Calculated properties

Compound, Space group, System, Functional, Remark, Result
rutile TiO2, P42/mnm, "interstitial N, with the pure elements as reservoirs", hybrid DFT (HSE06), a lower state may be missing; not checked against measurements, formation energy with Fermi level in mid gap 3.18 eV; most stable charge with Fermi level in mid gap 3 e; formation energy with Fermi level at valence band top (charge +3) -1.93 eV; formation energy with Fermi level at valence band top (charge -1) 6.76 eV; formation energy with Fermi level at valence band top (charge -3) 12.39 eV
wurtzite CdSe, P63mc, "Cl on Se's site, with the pure elements as reservoirs", rev-vdW-DF2 with HSE06 band edges, not checked against measurements, formation energy with Fermi level in mid gap -0.90 eV; most stable charge with Fermi level in mid gap 1 e
α-quartz GeO₂, -, "Bᵢ center, using elemental reference phases for the atomic chemical potentials", rev-vdW-DF2 with HSE06 band edges, a lower state may be missing; not converged with the cell's size; the guest may have taken a host atom's site; not checked against measurements, formation energy with Fermi level in mid gap -2.07 eV; most stable charge with Fermi level in mid gap 1 e
GeSi3, P-4m2, "Be on Ge's site, an ordered alloy, with the pure elements as reservoirs", r2SCAN with HSE06 band edges, not checked against measurements, formation energy with Fermi level in mid gap 1.88 eV; most stable charge with Fermi level in mid gap -2 e
Ge-I, -, "Br(Ge) center, using elemental reference phases for the atomic chemical potentials", rev-vdW-DF2 with HSE06 band edges, an unsure finite-size correction; not converged with the cell's size; not checked against measurements, formation energy with Fermi level in mid gap 2.31 eV; most stable charge with Fermi level in mid gap -1 e
wurtzite CdS, P6₃mc, "Cuᵢ center, using elemental reference phases for the atomic chemical potentials", r2SCAN+rVV10 with HSE06 band edges, a lower state may be missing; not checked against measurements, formation energy with Fermi level in mid gap 0.66 eV; most stable charge with Fermi level in mid gap 1 e
zinc-blende InAs, -, "Cuᵢ center, using elemental reference phases for the atomic chemical potentials", rev-vdW-DF2 with HSE06 band edges, a lower state may be missing; not checked against measurements, formation energy with Fermi level in mid gap 0.82 eV; most stable charge with Fermi level in mid gap 1 e
ZnInGaO₄, R3m, "Nᵢ center, using elemental reference phases for the atomic chemical potentials", hybrid DFT (HSE06), a lower state may be missing; not checked against measurements, formation energy with Fermi level in mid gap 3.85 eV; most stable charge with Fermi level in mid gap 1 e; formation energy with Fermi level at valence band top (charge +3) -0.20 eV; formation energy with Fermi level at valence band top (charge +2) 0.85 eV; formation energy with Fermi level at valence band top (charge +1) 2.33 eV; formation energy with Fermi level at valence band top (charge 0) 4.54 eV